Computed values

compound & space group & system & method & remark & result \\
\hline
C11b WSi2 (413) twin boundary & - & - & PBEsol + SOC + Landauer transport & the same calculation in r2SCAN missed its lab check on pure metals' clean boundaries; sensitive to the cell, as the crystal has few channels & area-specific resistance 26.9 fΩ m²; mean electron reflectivity 79.6 %; specific Landauer conductance (per unit area) 0.02960 ×10¹⁵ S/m² \\
C2H5* fragmentation step giving CH3* + CH2* on an Co(0001) slab & - & - & rev-vdW-DF2 & this method missed its lab check & E_TS − E_IS, with the adsorbed reactant as initial state 1.04 eV \\
zero-bias (short-circuit) wurtzite Al0.67Sc0.33N(0001) capacitor with two SrO-terminated SrNbO3(001) contacts & - & 8 cation planes thick, ordered alloy with zigzag chains of the rarer cation, cubic perovskite SrNbO3 strained to fit the film, abrupt single-domain model & r2SCAN+rVV10 & not checked against measurements & mean out-of-plane polar shift between the cation and anion sublattices in the bulk 0.50 angstrom \\
amorphous In-Ga-Zn oxide (In:Ga:Zn = 2:2:1) & - & Ga atom (neighbours O at 1.80, 1.90, 1.90, 1.97 and 2.00 Å; nearest metal Ga at 2.87 Å; 2.33 Å from the defect) at interstitial H (charge +1; as a hydroxyl; nearest metals Ga at 2.3 Å, Ga at 2.5 Å, Ga at 2.5 Å, In at 2.6 Å and Zn at 3.0 Å) & HSE06 on r2SCAN geometries & such values missed their lab check; a learned potential made the glass & ⁷¹Ga QCC (C_Q) 18.4 MHz; electric field gradient asymmetry parameter 0.68 \\
Pt (111), bare & - & reaction [C6H15O3Si]* + MoO2Cl2 → Cl* + [C6H15O3Si]MoO2Cl* at a full inhibitor layer of trimethoxy(propyl)silane (bound by Si(nPr)(OMe)3 → SiC6H15O3* + ½ H2; 1.8 per nm²), 1.67 nm² surface unit cell, gas-phase pressure of 10 Pa & transition-state theory on rev-vdW-DF2//r2SCAN+rVV10 & not checked against measurements; from a constrained structure, not a true saddle; the product can fall back, so it assumes a further step that takes 1 s; the top may be a constrained point on the way into the layer; with estimated vibrations & log₁₀ of the net reaction rate per surface site (s⁻¹) at 250 °C, side reactions ignored -8.2; log₁₀ of the net reaction rate per surface site (s⁻¹) at 400 °C, side reactions ignored -9.3; log₁₀ of the net reaction rate per surface site (s⁻¹) at 550 °C, side reactions ignored -9.9 \\
interfacial O in the Cu(111)/N-TiN(111) coincidence interface (N-terminated TiN) & - & one solute per 0.66 nm² of interface, lattice-matched at 4:3 surface cells with a 30° twist, mismatch strain of -2.4% and -2.4% taken up by TiN & RPBE & not checked against measurements; an idealized interface, with no sites tried inside the TiN & min E_seg vs. interstitial solute in bulk Cu (E_seg < 0: segregation favored) -0.46 eV \\
polar orthorhombic (Pca21) ZrO2 with Gd on 12.5% of the cation sites and Nb on 12.5% of the cation sites & - & stress-free, one quasi-random Zr24Gd4Nb4O64 cell, uniform polarization reversal with the polar and spacer layers swapping roles & DFT (LDA) & the same calculation in r2SCAN+rVV10 missed its lab check; real films switch at far lower fields & intrinsic E_c from the steepest slope of the path (forward) 8.7 MV/cm; intrinsic coercive field from the maximum slope of the switching path, backward 8.8 MV/cm \\
amorphous Al2O3 with 7.2 OH per nm² & - & reaction MoCl5 → MoCl4* + Cl* at a full inhibitor layer of butyl(dimethylamino)dimethylsilane (bound by SiMe2(nBu)(NMe2) + H* → SiC6H15* + C2H7N; 2.7 per nm²), less one molecule per cell,, 1.11 nm² cell & rev-vdW-DF2//r2SCAN+rVV10 & not checked against measurements; an unconfirmed saddle; one patch of a glass that a learned potential made; the reference layer relaxed to a lower form; the slab has a lower form & E_TS − E(separated reactants) 0.06 eV; surface reaction barrier starting from the adsorbed state 1.04 eV; inhibitor-induced shift in transition-state energy (inhibited minus uninhibited surface, each at its best site) 1.47 eV \\
shorted metal-ferroelectric-metal structure of Pca2_1 Hf0.5Zr0.5O2(111) with Ru(0001) as top and bottom electrodes & - & 6 cation planes thick, ordered alloy, hcp Ru strained to fit the film, abrupt single-domain model, polarization counted from cubic fluorite, with 1 O added for each outermost cation at its top interface, polarized away from the top interface & PBEsol on r2SCAN+rVV10 geometries & not checked against measurements; includes any change in the interface's reconstruction & excess-oxygen formation energy at the initially stoichiometric interface (uncorrected, chemical potential set by O2 at 0 K) -2.21 eV per O added \\
gas-phase reaction BMe3 + H2O → BMe2(OH) + CH4 & - & - & CCSD(T)//PBE0-D3(BJ) & not checked against measurements; the barrier from the reactants' complex may be much higher & one-step barrier height in enthalpy at 298 K with respect to the free reactants 91.0 kJ mol⁻¹ \\
Rh(CO)2 on Si-terminated MnP-type RhSi(011), axes b < a < c & - & - & rev-vdW-DF2 & - & d_min(Rh–Si), adsorbate Rh to surface Si 2.32 angstrom; minimum Rh(ads)-Rh(surf) bond distance 2.77 angstrom; maximum Rh–C bond distance in the adsorbate 1.90 angstrom; r(C–O) within the adsorbate 1.15 angstrom \\
(0001)-oriented β-Si3N4 with surface concentrations of 6.0 × 10¹⁴ NH2/cm² and 6.0 × 10¹⁴ NH/cm² & - & Cl atom (bonded to Si; accepting an H bond from N; one of 2 alike) of intact adsorbed SiCl4, adsorbate coverage of 0.67 per nm² & r2SCAN ΔSCF on r2SCAN+rVV10 geometries & not checked against measurements & Cl 2p3/2 core-level shift with respect to Si-bound Cl in gaseous SiCl4 -4.05 eV; initial-state Cl 2p3/2 chemical shift referenced to Si-bonded Cl in the free SiCl4 molecule -2.76 eV; screening contribution to the Cl 2p3/2 binding energy shift with respect to Cl bound to Si in gaseous SiCl4 -1.29 eV \\
a-Y2O3/a-SiO2 stack & - & O atom (bonded to 1 Si at 1.65 Å and 2 Y at 2.25 to 2.28 Å; 1.0 Å into the amorphous Y2O3 from the interface) in a stack & r2SCAN ΔSCF on HSE06 geometries & atoms' shifts narrowly missed their lab check; one small model of the interface & O 1s core-level shift with respect to the mean binding energy in the a-Y2O3 interior 1.64 eV \\
the gas-phase dissociation PbF2 → PbF + F & - & - & r2SCAN-D4//ωB97X-D3(BJ) & not checked against measurements & bond dissociation energy (BDE) at 0 K 4.49 eV \\
unsupported 3-cation-layer (111) slab cleaved from ferroelectric o-Hf0.5Zr0.5O2 (Pca21) & - & polar axis: c, ordering: alternate Hf/Zr planes, surface substitution: O → 2 F, count on each face: 4 per 45 Å² cell & r2SCAN+rVV10 & not checked against measurements; includes the effect of the field from its faces' net charge; it may have no barrier to the lower form; only metastable & excess stress per surface in the direction of the 7.14 Å cell edge (positive values tensile) -2.27 N/m; excess stress per surface transverse to the 7.14 Å cell edge (positive values tensile) -1.30 N/m; excess shear stress per face along the 7.14 Å cell edge (absolute value) 0.96 N/m \\
gaseous SO3 & - & name: sulfur trioxide & B2GP-PLYP-D3(BJ)//ωB97X-D3(BJ) & not checked against measurements & first adiabatic ionization energy 12.97 eV; VEA 0.59 eV; VDE (anion) 3.40 eV \\
gallium nitride & - & aluminum-nitrogen pair (Al_Ga–N_i), charge +2, spin 1/2, about C1 symmetry, nucleus: Ga with 4 N at 1.88 to 2.12 Å, 2.62 Å from the atom with the most spin & DD-PBE0 on HSE06 geometries & the isotropic part lacks core polarization & ⁶⁹Ga isotropic hyperfine coupling 39.2 MHz; anisotropic part (A∥ − a_iso)/2 of the ⁶⁹Ga hyperfine interaction 12.8 MHz \\
CoSi & P213 & C trapped at a vacancy of Co & DFT (r2SCAN) & not checked against measurements & log₁₀(N_vac/N_host) for a trapped C fraction of 0.5 at T = 100 °C -10.3; log₁₀(N_vac/N_host) for a trapped C fraction of 0.5 at T = 400 °C -5.9; log₁₀(N_vac/N_host) for a trapped C fraction of 0.5 at T = 800 °C -3.9 \\
amorphous InGaZnO4 (cooled at 3 K/ps) & - & Ga atom (bonded to 4 O; 3.61 Å from the defect) at an O vacancy (charge 0; the missing O was bonded to 3 In; nearest metals In at 1.9 Å, In at 2.0 Å, In at 2.1 Å, Zn at 2.9 Å and Ga at 3.4 Å) & LAK on r2SCAN geometries & such values missed their lab check; a learned potential made the glass & ⁷¹Ga QCC (C_Q) 12.3 MHz \\
neutral Li atom interacting with a neutral Mn atom in vacuum & - & classical trajectories on the repulsive branch of the lowest potential curve found, Li impinging on stationary Mn, laboratory impact energy & scalar-relativistic r2SCAN & not checked against measurements & nuclear contribution to the stopping cross section at 113 eV 33.4 eV Å²; nuclear contribution to the stopping cross section at 338 eV 49.5 eV Å²; nuclear contribution to the stopping cross section at 1126 eV 66.8 eV Å²; nuclear contribution to the stopping cross section at 3379 eV 74.6 eV Å² \\
3C-silicon carbide & - & carbon self-interstitial, 3C polytype, charge +1, spin 1/2, about D2 symmetry, nucleus: Si with 4 C at 1.83 to 1.87 Å, 1.83 Å from the atom with the most spin, mean of 4 alike & DD-PBE0 on HSE06 geometries & - & atomic spin population (Voronoi partitioning) 0.029 electrons \\
N_O defect in a-In-Ga-Zn-O with a cation ratio of In:Ga:Zn = 2:1:1 & - & O site, d(O–Zn) = 1.92, 2.02 Å and d(O–In) = 2.09, 2.15 Å in the defect-free cell, E_F = E_CBM, chemical potentials from ½N2 and ½O2 & DFT (r2SCAN) & a learned potential made the glass; not checked against measurements, and a related check on crystals missed; one site in one model & formation energy of the defect in the +1 charge state 5.29 eV; formation energy of the defect in the -1 charge state 3.93 eV \\
H3O⁺-promoted hydrolysis of the Ge–O bond of the SiGe oxide model cluster Ge(OH)3-OSiH3 in water & - & 3 added explicit waters, c(etchant) = 1 mol/L, along the associative path & PBE0-D3(BJ)/SMD//B3LYP-D4 & this method missed its lab check; probably too high, as the hydronium must stay beside the bond & Gibbs free energy of the reactant complex relative to the separated reactants at 25 °C 22.3 kJ mol⁻¹; Gibbs free energy of the first transition state (Ge-O bond formation) relative to the separated reactants at 25 °C 49.3 kJ mol⁻¹; G(first intermediate, adduct) − G(separated reactants) at 25 °C 46.5 kJ mol⁻¹; free energy of intermediate 2 (an adduct) with respect to the isolated reactants at 25 °C 60.0 kJ mol⁻¹; relative Gibbs energy of TS3 (Ge-O scission and H transfer, 25 °C, separated reactants = 0) 60.0 kJ mol⁻¹; Gibbs free energy of the product complex relative to the separated reactants at 25 °C 39.4 kJ mol⁻¹ \\
a-InGaO (In:Ga = 1:1) & - & O atom (neighbours Ga at 1.82 Å (which has 4 O), In at 2.08 Å (5 O), In at 2.15 Å (6 O)), defect-free quenched configuration #1, spectral broadening 1 eV, measured ZnO peak used as the energy calibration standard & r2SCAN with half a core hole & such values missed their lab check; a learned potential made the glass & O K-edge onset energy (σ = 0.25 Mb) 531.85 eV; absorption-weighted mean photon energy ⟨E⟩ at the O K edge from 528 to 548 eV 539.04 eV; photon energy of the 1st of 5 absorption maxima at the oxygen K edge 533.9 eV; energy of the 2nd of 5 maxima in the oxygen K-edge X-ray absorption spectrum 536.4 eV; O K-edge XANES peak position (peak 3 of 5) 538.3 eV; O K-edge XANES peak energy (peak 4 of 5) 541.7 eV \\